Computed values

[CCSD(T)//ωB97X-D3(BJ)] dissociation of an isolated BF2I molecule into BF2 and I⁻ upon capture of a free electron (remark: not checked against measurements): 0 K thermochemical threshold energy = 0.54 eV
[HSE06 ΔSCF] amorphous HfO2/amorphous InGaZn4O7 heterostructure, Hf atom (bonded to 6 O at 2.00 to 2.17 Å; 5.7 Å into the amorphous HfO2 from the interface) in a stack (remark: atoms' shifts narrowly missed their lab check; one small model of the interface; the frozen core made Hf's shifts 21% too large in test molecules): Hf 4f XPS peak shift towards higher binding energy from the average position inside the amorphous HfO2 = 0.01 eV
[ωB97M-V//ωB97X-D3(BJ)] gaseous Sn(hmds)⁻, triplet, anion of: (bis(trimethylsilyl)amido)tin (remark: the singlet is spin-contaminated, so the true gap is probably about twice this): E(singlet) − E(triplet) = 0.17 eV
[r2SCAN] diamond cubic Si (Fd-3m), Al on Si's site next to interstitial O, in its lowest form at each charge: defect relaxation volume in charge state +1 at EF = E_VBM = 8.9 Å3, defect relaxation volume in charge state +1 at EF = E_CBM = 6.0 Å3, biaxial strain coefficient of the defect formation energy ((001) plane, tensile positive), lowest value over all orientations, charge state +1, Fermi energy at the valence-band edge = -140 meV/%, largest (most positive) strain derivative of the formation energy among defect orientations, (001) biaxial tension, charge state +1, Fermi level at the valence band maximum = 76 meV/%, strain derivative of the defect formation energy for uniaxial stress along [110] (tensile strain positive), charge state +1, EF at the VBM, minimum over defect orientations = -70 meV/%, formation energy change per unit tensile strain under [110] uniaxial stress, highest value over orientations, q = +1, EF at the valence band maximum = 141 meV/%
[harmonic transition-state theory on optB88-vdW//rev-vdW-DF2] surface reaction SiH3N(CH3)2* → SiH2N(CH3)2* + H* on the Si-terminated IrSi(011) surface (axes b < a < c) (remark: the same calculation in rev-vdW-DF2 missed its lab check on barriers; a pose with a barely broken bond is lower; it probably has a faster way to split; the saddle is mainly another motion than the bond's breaking): log10 of the forward rate coefficient in s⁻¹ at 200 °C = 11.1, log10 of the forward rate coefficient in s⁻¹ at 300 °C = 11.3, log10 of the forward rate coefficient in s⁻¹ at 400 °C = 11.3
[HSE06] O vacancy in the vicinity of the a-InGaZnO4/a-SiO2 interface, 0.3 Å deep in the a-SiO2 layer measured from interface 1, bonded to 1 In, 1 Si and 1 Zn (remark: one site in one model; one charge is only metastable; a nearby site is lower; a lower state of another sort isn't counted; not converged with the cell's size; this method missed its lab check): (+2/+1) charge transition level above the VBM of amorphous InGaZnO4 = 2.99 eV, trap depth below the conduction band of amorphous InGaZnO4, +2/+1 transition = -0.37 eV, (+2/+1) charge transition level above the VBM of amorphous SiO2 = 3.39 eV, trap depth below the conduction band of amorphous SiO2, +2/+1 transition = 4.08 eV, (+2/0) charge transition level above the VBM of amorphous InGaZnO4 = 2.69 eV, trap depth below the conduction band of amorphous InGaZnO4, +2/0 transition = -0.07 eV
[LAK on r²SCAN geometries] amorphous gallium-zinc oxide (1:1 Ga:Zn), Ga atom (bonded to 4 O; 3.75 Å from the defect) at an O vacancy holding one H (charge -1; as H on metal; the missing O was bonded to 1 Ga and 3 Zn; nearest metals Ga at 1.5 Å, Zn at 1.7 Å, Zn at 1.8 Å, Zn at 2.0 Å and Ga at 3.3 Å) (remark: such values missed their lab check; a learned potential made the glass; metals trap two of the electrons, and in HSE06 such forms are almost never as stable as charge +1; the sign means little, as η is near 1): nuclear quadrupole coupling constant C_Q of ⁷¹Ga = 21.0 MHz
[HSE06] cubic Sc2O3, Cr substituting for Sc, substitutional 8a site bonded to 6 O, mean bond length at the site 2.12 Å, atoms exchanged with the pure elemental phases (remark: a hybrid suits this metal reservoir poorly; not checked against measurements): formation energy (EF = Eg/2) = 3.63 eV, most stable charge state with the Fermi level at midgap = 0.00 e, energy of formation for net charge +2 with the electron chemical potential at the VBM = 1.83 eV, energy of formation for net charge +1 with the electron chemical potential at the VBM = 2.24 eV, energy of formation for net charge 0 with the electron chemical potential at the VBM = 3.63 eV, energy of formation for net charge -1 with the electron chemical potential at the VBM = 8.36 eV
[r2SCAN] BAs (F-43m), 30° Shockley partial, Burgers vector 1/6⟨112⟩, line along ⟨110⟩, glide plane (111), core structure: glide set, with its core atoms paired along the line, dipole array with cores 16 Å apart (remark: not checked against measurements): average dislocation core energy of the As-core and B-core dislocations, core cutoff radius b = 0.200 eV/Å, total energy per unit length of dislocation line, E_core + Eel + ESF, As/B core average = 0.681 eV/Å, prelogarithmic energy factor = 0.262 eV/Å, dislocation excess volume per unit length (average of As and B cores) = 1.6 Å³/Å
[PBE0-D3(BJ)/SMD//B3LYP-D4 with no outer waters] aqueous-phase complexation reaction TaO(OH)3(H2O)2 + C2H6O2 ⇌ Ta(C2H4O2)(OH)3(H2O) + 2 H2O, ligand, in any protonation state: ethylene glycol (remark: not checked against measurements, and ωB97M-V/SMD's mean absolute error on binding constants is 8.1 log units): log_10 K (25 °C) = 5.2
[r²SCAN+rVV10] Pca2₁ ZrO2 with 3.12% Sr on cation sites, compensated by vacancies on 1.56% of O sites, ε = -3% (biaxial), (001) film, Zr31SrO63 SQS supercell, uniform P reversal, spacer and polar layers trading places: average displacement of the anions with respect to the cations = 0.585 Å, effective charge of an anion over its travel = -2.08 e
[r²SCAN on HSE06 geometries] α-quartz SiO2 (P3_221, #154), Ge–Ge complex (Ge_Si–Ge_Si), charge -1, spin 1/2, about C1 symmetry, nucleus: O with 1 Si at 1.58 Å and 1 Ge at 1.80 Å, 1.8 Å from the atom with the most spin (remark: this charge is never the stable one; in a test radical the isotropic part was over 25% off the all-electron value): isotropic part of the ¹⁷O hyperfine tensor = -50.8 MHz, ¹⁷O anisotropic hfi parameter (A∥ − a)/2 = -3.05 MHz
[r²SCAN-D4/SMD//B3LYP-D4 with no outer waters] aqueous conversion of [Cu(C6H4O2)2]²⁻ (square planar, doublet, ligand bound by 4 phenolic O) to [Cu(C6H4O2)(C6H5O2)(OH)]²⁻ (square planar, doublet, ligand bound by 3 phenolic O, protonated at phenolic O), balanced by liquid water; ligand, in any protonation state: catecholate (remark: not checked against measurements): standard Gibbs free energy change at 25 °C = 31.3 kJ/mol
[RPBE//rev-vdW-DF2] NH2NH adsorbed on Mo(110) precovered with 7.1 NH per nm², 1.12 nm² cell (remark: the same calculation in rev-vdW-DF2 missed its lab check on clean surfaces; the layer rearranges into a lower form than its reference; the layer has a lower arrangement that the search missed; the search may have missed a lower arrangement of the layer): E_f (vs. NH3(g), H2(g)) = 1.24 eV, adsorption energy relative to that on the clean surface (positive = destabilized) = 0.68 eV
[r2SCAN] S segregated at the fcc Cu Σ5 (310)[001] symmetric tilt GB, solute coverage of 1.24 nm⁻² (remark: this method missed its lab check): impurity segregation energy at its preferred segregation site, relative to its preferred site in bulk copper (negative if bound) = -1.03 eV
[rev-vdW-DF2//r²SCAN+rVV10] Nb(110) with 0.8 Cl per nm² on its terrace, etch step *NbCl + *Cl → NbCl2(g) (the Nb is an adatom, and takes Cl from the terrace), 1.23 nm² cell (remark: not checked against measurements; its electronic state is in doubt; the open-shell product is less sure): overall activation energy with desorption included, taken as the largest climb from any state to a later one = 5.48 eV
[rev-vdW-DF2 with HSE06 band edges] CaF2 (Fm-3m), interstitial Ni, with the pure elements as reservoirs (remark: a lower state may be missing; not checked against measurements): formation energy (EF = Eg/2) = 3.85 eV, most stable charge state with the Fermi level at midgap = 1 e
[r²SCAN+rVV10] isolated slab with 5 metal-atom layers built from bulk non-polar Pbcn ZrO2 in the (111) orientation, Miller indices referred to a 5.0 × 5.6 × 5.2 Å cell, 4 H2O adsorbed per 48 Å² surface cell on each side (remark: not checked against measurements; the Pbcn crystal isn't quite a minimum; some molecules are loosely bound and turn easily; sensitive to the arrangement of H; the k-mesh can miss a band edge): mean ionization potential (IP) of the top and bottom surfaces = 7.17 eV, EA (average of both surfaces) = 2.17 eV, calculated E_gap (counting any surface states) = 5.01 eV
[ωB97M-V/SMD//B3LYP-D4] fourth transition state in the aqueous cleavage of the Si-N bond of Si(OSiH3)3-NHSiH3 (a cluster model of silicon oxynitride) by F⁻, 3 further explicit waters, etchant at 1 mol/L, associative path; at this point: Si-N breaks: Si-N Wiberg bond order (bond to the leaving group) = 0.11, intrinsic atomic orbital (IAO) charge on the Si center = 1.86 e, IAO partial charge of the leaving nitrogen atom = -0.99 e
[r²SCAN+rVV10] otherwise H-covered 4H-SiC(11-20), reaction SiH3* → SiH3(g) (desorption of a radical) at a surface Si atom, a neighbouring C bears H, 1.07 nm² cell (remark: not checked against measurements): calculated desorption energy = 3.06 eV
[r²SCAN on r²SCAN+rVV10 geometries] a free-standing (0001) film of 8 cation layers cut from layered hexagonal (P63/mmc) GaN, indexed on a 3.3 × 3.3 × 4.7 Å cell, bare (remark: not checked against measurements): surface energy (mean of both faces) = 0.41 J m-2, formation energy E_f with respect to bulk wurtzite (P63mc) = 558.7 meV per cation, energy of the crystal that it was cut from relative to the bulk wurtzite (P63mc) phase = 498.2 meV per cation, absolute electrostatic potential energy difference between the vacuum regions on either side of the slab = 0.00 eV
[PBE0-D3(BJ) on r²SCAN+rVV10 geometries] non-crystalline SrTiO3, reaction Sr-O + H2O → Sr-OH + H-O of one molecule with one Sr-O bond, at one 2.41 Å bond picked for a low product, with the attacked Sr bonded to 7 O, and the leaving O to 1 Ti and 3 Sr at angles of 98°, 112° and 116° to the bond (remark: not checked against measurements; a learned potential made the glass; other bonds change too; the search is unsure in glasses with a metal): encounter complex energy relative to the infinitely separated molecule and glass = -1.23 eV
[DD-PBE0] N_O defect in a-In-Zn-O (In/Zn = 1/1), at the position of a host O atom formerly bound to In (2.08 Å), In (2.12 Å) and In (2.15 Å) (remark: a learned potential made the glass; not checked against measurements, and a related check on crystals missed; a single hole may be bound too weakly; one site in one model; may include the glass's own relaxation; includes a lasting rearrangement of the glass): effective electron–electron correlation energy U = 1.10 eV
[rev-vdW-DF2] bare Co(0001) surface, ordered monolayer of the amine C6H7N (R-NH2 → RNH2*, R = phenyl), molecular coverage 3.81 nm⁻², 2 per periodic cell (remark: this kind of calculation missed its lab check; such tilts were far too large): average tail tilt angle from the surface normal = 41 °
[r2SCAN] one H substituting for O in amorphous In-Ga-Zn oxide (In:Ga:Zn = 4:2:3), H bound to Zn/In at 1.57/2.16 Å, q = 0, no O closer to H than the one at 2.81 Å (remark: a learned potential made the glass): Bader charge on H = -0.43 e
[ωB97M-V//PBE0-D3(BJ)] gas-phase reaction GaH2(SiH3) → GaH2 + SiH3 (remark: not checked against measurements): ΔH_diss(298 K) of the bond = 288.1 kJ/mol, Gibbs free energy change of the reaction at 298 K and 1 bar = 248 kJ/mol, Gibbs free energy change of the reaction at 500 K and 1 bar = 221 kJ/mol, Gibbs free energy change of the reaction at 700 K and 1 bar = 194 kJ/mol
[HSE06] zinc-blende GaAs (F-43m, #216), Ga vacancy defect, charge -1, spin 1, about C3v symmetry, nucleus: Ga with 4 As at 2.45 to 2.46 Å, 4.86 Å from the atom with the most spin, mean of 3 alike (remark: probably depends on the cell's size): spin density integrated over the atom's Voronoi cell = -0.001 electrons, local s-channel spin population (PAW-sphere projection) = -0.001 electrons, site-projected net spin of p character (PAW sphere) = -0.002 electrons, Nd↑ − Nd↓ in the atom's PAW sphere = 0.001 electrons
[HSE06 on r²SCAN geometries] a-InGaZnO (In:Ga:Zn = 5:1:3), Ga atom (bonded to 4 O; 3.13 Å from the defect) at an O vacancy holding one H (charge +1; as H on metal; the missing O was bonded to 2 In and 2 Zn; nearest metals Zn at 1.7 Å, In at 2.5 Å, In at 2.7 Å, Zn at 2.8 Å and Ga at 3.1 Å) (remark: such values missed their lab check; a learned potential made the glass; includes a lasting rearrangement of the glass): nuclear quadrupole coupling constant C_Q of ⁷¹Ga = 12.2 MHz
[r²SCAN+rVV10] monoclinic (P21/c) Hf0.5Zr0.5O2 with Mg on 6.25% of the cation sites and compensating vacancies on 3.12% of the O sites, clamped to the polar phase's (001) plane at -2% biaxial strain, in its own lowest orientation, one quasi-random Hf15Zr15Mg2O62 cell (remark: not checked against measurements): short lattice constant of the pseudocubic cell = 4.944 Å, second-longest pseudocubic lattice parameter = 5.116 Å, longest pseudocubic lattice parameter = 5.363 Å
[optB88-vdW//r²SCAN+rVV10] a-TiO2 slab with 4.1 surface OH per nm², reaction O-[C6H11]* + HfCl4 → O-HfCl3* + [C6H11]Cl at a full inhibitor layer of 3-hexyne (bound by hexyne + H* → C6H11*; 2.7 per nm²), less one molecule per cell,, A = 1.46 nm² per cell (remark: not checked against measurements; from a constrained structure, not a true saddle; one patch of a glass that a learned potential made): transition-state energy referenced to the reactants at infinite separation = -0.19 eV, Ea from the adsorbed state = 1.96 eV
[r2SCAN] Ru (Fm-3m), twin lamella three spacings thick on (111), both faces together (remark: not checked against measurements): fault energy per unit area = -548 mJ/m², unrelaxed fault energy = -383 mJ/m²
[rev-vdW-DF2//r²SCAN+rVV10] pristine (0001) facet of β-phase Si3N4, etch step CH2F2(g) → CH2F (on 1 N) + F (on 1 Si) (CH2F2 breaking its C-F bond), simulation cell of 1.50 nm² (remark: not checked against measurements; the surface is metastable, as it has a lower form): E_ads of the reactant (negative if bound) = -0.94 eV, energy of reaction (infinitely separated reactants to product) = -3.21 eV